DFT results

HSE06 gives the H-H pair (H_i–H_i) in corundum (aluminum oxide) (charge +1, spin 1/2, about C1 symmetry, nucleus: O with 4 Al at 1.88 to 2.01 Å and 1 H at 1.93 Å, 1.93 Å from the atom with the most spin) (remark: this charge is never the stable one) a Fermi contact hyperfine coupling a_iso of ¹⁷O of -36.6 MHz, a ¹⁷O anisotropic HFCC A_aniso (A∥ = A_iso + 2A_aniso) of -11.3 MHz, a C_Q(¹⁷O) of 2.17 MHz, a η_EFG of 0.68, a spin-up minus spin-down electron count in the atom's Voronoi cell of 0.062 electrons and a site-projected net spin of s character (PAW sphere) of 0.004 electrons. DD-PBE0 on HSE06 geometries predicts that a hafnium–oxygen divacancy (V_Hf–V_O) in m-hafnia (charge -1, spin 1/2, on the O site with 3 Hf at a mean 2.08 Å, about C1 symmetry, nucleus: O with 3 Hf at 2.04 to 2.11 Å, 2.55 Å from the atom with the most spin) (remark: this charge is never the stable one) has a Fermi contact hyperfine coupling a_iso of ¹⁷O of -2.89 MHz, a ¹⁷O anisotropic HFCC A_aniso (A∥ = A_iso + 2A_aniso) of -3.40 MHz and a spin-up minus spin-down electron count in the atom's Voronoi cell of 0.016 electrons. HSE06 predicts that the H-O pair (H_i–O_i) in quartz (silicon dioxide) (P3221) (charge 0, spin 1/2, about C1 symmetry, nucleus: O with 2 Si at 1.64 to 1.68 Å, 2.08 Å from the atom with the most spin) has a Fermi contact hyperfine coupling a_iso of ¹⁷O of -30.1 MHz, a ¹⁷O anisotropic HFCC A_aniso (A∥ = A_iso + 2A_aniso) of -44.6 MHz, a C_Q(¹⁷O) of 4.36 MHz, a η_EFG of 0.86, a spin-up minus spin-down electron count in the atom's Voronoi cell of 0.247 electrons and a site-projected net spin of s character (PAW sphere) of 0.006 electrons. HSE06 gives a Co-on-Ga substitution (Co_Ga) in monoclinic gallium(III) oxide (charge +1, spin 1/2, on the Ga site with 6 O at a mean 2.00 Å, about Cs symmetry, nucleus: O with 1 Co at 1.90 Å and 3 Ga at 1.90 to 2.13 Å, 1.9 Å from the atom with the most spin) a Fermi contact hyperfine coupling a_iso of ¹⁷O of 1.09 MHz, a ¹⁷O anisotropic HFCC A_aniso (A∥ = A_iso + 2A_aniso) of 7.85 MHz, a C_Q(¹⁷O) of -4.48 MHz, a η_EFG of 0.84, a spin-up minus spin-down electron count in the atom's Voronoi cell of -0.034 electrons and a site-projected net spin of s character (PAW sphere) of -0.001 electrons. DD-PBE0 on HSE06 geometries predicts that Cu on Hf's site in HfZrO4 (Pc) (polar orthorhombic phase, Hf and Zr in alternate (001) planes, charge 0, spin 3/2, about C1 symmetry, nucleus: O with 1 Cu at 2.01 Å, 1 Hf at 2.04 Å and 1 Zr at 2.16 Å, 2.01 Å from the atom with the most spin) (remark: a lower, rearranged state exists) has a Fermi contact hyperfine coupling a_iso of ¹⁷O of -20.9 MHz, a ¹⁷O anisotropic HFCC A_aniso (A∥ = A_iso + 2A_aniso) of -9.28 MHz, a C_Q(¹⁷O) of -4.34 MHz and a spin-up minus spin-down electron count in the atom's Voronoi cell of 0.209 electrons. r²SCAN on HSE06 geometries gives an As-on-O substitution (As_O) in zinc(II) oxide (ZnO) (charge +1, spin 1, about C1 symmetry, nucleus: O with 4 Zn at 1.93 to 2.00 Å, 3.26 Å from the atom with the most spin, mean of 3 alike) (remark: in a test radical the isotropic part was over 25% off the all-electron value) a Fermi contact hyperfine coupling a_iso of ¹⁷O of -10.1 MHz and a ¹⁷O anisotropic HFCC A_aniso (A∥ = A_iso + 2A_aniso) of -4.97 MHz. PBEsol on HSE06 geometries predicts that C on O's site next to a vacancy of O in bixbyite In2O3 (Ia-3) (charge +1, spin 1/2, about C1 symmetry, nucleus: O with 4 In at 2.16 to 2.21 Å, 2.93 Å from the atom with the most spin) (remark: this charge is never the stable one) has a Fermi contact hyperfine coupling a_iso of ¹⁷O of -22.1 MHz, a ¹⁷O anisotropic HFCC A_aniso (A∥ = A_iso + 2A_aniso) of -8.86 MHz, a C_Q(¹⁷O) of 0.83 MHz and a spin-up minus spin-down electron count in the atom's Voronoi cell of 0.058 electrons. r²SCAN on HSE06 geometries gives P on O's site in InGaZnO4 (P2/m) (Ga and Zn ordered in rows, charge +2, spin 1/2, on the O site with 2 Ga and 2 Zn at a mean 2.03 Å, about C1 symmetry, nucleus: O with 1 P at 1.61 Å and 1 In at 2.20 Å, 1.61 Å from the atom with the most spin) (remark: this charge is never the stable one; in a test radical the isotropic part was over 25% off the all-electron value) a Fermi contact hyperfine coupling a_iso of ¹⁷O of -26.8 MHz and a ¹⁷O anisotropic HFCC A_aniso (A∥ = A_iso + 2A_aniso) of -17.8 MHz. r²SCAN on HSE06 geometries gives the N-vacancy pair (N_O–V_O) in hafnium orthosilicate (HfSiO4) (I41/amd) (charge +2, spin 1/2, about Cs symmetry, nucleus: O with 1 Si at 1.63 Å and 2 Hf at 2.12 to 2.30 Å, 2.71 Å from the atom with the most spin, mean of 2 alike) (remark: in a test radical the isotropic part was over 25% off the all-electron value) a Fermi contact hyperfine coupling a_iso of ¹⁷O of -14.2 MHz and a ¹⁷O anisotropic HFCC A_aniso (A∥ = A_iso + 2A_aniso) of -6.00 MHz. PBEsol on HSE06 geometries predicts that the O vacancy (V_O) in sinoite (disilicon dinitride oxide) (charge +1, spin 1/2, about Cs symmetry, nucleus: O with 2 Si at 1.62 to 1.63 Å, 4.13 Å from the atom with the most spin, mean of 2 alike) (remark: this charge is never the stable one) has a Fermi contact hyperfine coupling a_iso of ¹⁷O of -1.37 MHz, a ¹⁷O anisotropic HFCC A_aniso (A∥ = A_iso + 2A_aniso) of -0.71 MHz, a C_Q(¹⁷O) of -5.15 MHz and a spin-up minus spin-down electron count in the atom's Voronoi cell of 0.004 electrons. HSE06 gives an oxygen divacancy (V_O–V_O) in hexagonal lanthana (charge -3, spin 3/2, on the O site with 4 La at a mean 2.39 Å and the O site with 4 La at a mean 2.39 Å, about C2h symmetry, nucleus: O with 4 La at 2.33 to 2.44 Å, 4.6 Å from the atom with the most spin, mean of 4 alike) (remark: the ground state is unsure) a Fermi contact hyperfine coupling a_iso of ¹⁷O of -0.41 MHz, a ¹⁷O anisotropic HFCC A_aniso (A∥ = A_iso + 2A_aniso) of -0.64 MHz, a spin-up minus spin-down electron count in the atom's Voronoi cell of 0.043 electrons and a l = 1 component of the spin population in the atom's PAW sphere of 0.005 electrons. r²SCAN on HSE06 geometries predicts that a vacancy of Sn in rutile SnO2 (P42/mnm) (charge -1, spin 1/2, about C1 symmetry, nucleus: O with 1 O at 1.31 Å and 2 Sn at 2.25 to 2.26 Å, 1.31 Å from the atom with the most spin) (remark: the state is in doubt; in a test radical the isotropic part was over 25% off the all-electron value) has a Fermi contact hyperfine coupling a_iso of ¹⁷O of -53.6 MHz and a ¹⁷O anisotropic HFCC A_aniso (A∥ = A_iso + 2A_aniso) of -60.3 MHz. r²SCAN on HSE06 geometries gives a vacancy of Ti in anatase TiO2 (I41/amd) (charge -1, spin 1/2, about Cs symmetry, nucleus: O with 1 O at 1.31 Å and 1 Ti at 2.04 Å, part of the defect and with the most spin) (remark: this charge is never the stable one; the state is in doubt; in a test radical the isotropic part was over 25% off the all-electron value) a Fermi contact hyperfine coupling a_iso of ¹⁷O of -68.0 MHz and a ¹⁷O anisotropic HFCC A_aniso (A∥ = A_iso + 2A_aniso) of -96.5 MHz. HSE06 gives a magnesium divacancy (V_Mg–V_Mg) in magnesia (MgO) (charge -2, spin 1, about D2h symmetry, nucleus: O with 6 Mg at 2.09 to 2.16 Å, 2.68 Å from the atom with the most spin, mean of 2 alike) a Fermi contact hyperfine coupling a_iso of ¹⁷O of -9.31 MHz, a ¹⁷O anisotropic HFCC A_aniso (A∥ = A_iso + 2A_aniso) of -8.80 MHz, a C_Q(¹⁷O) of -1.93 MHz, a η_EFG of 0.27, a spin-up minus spin-down electron count in the atom's Voronoi cell of 0.102 electrons and a site-projected net spin of s character (PAW sphere) of 0.003 electrons.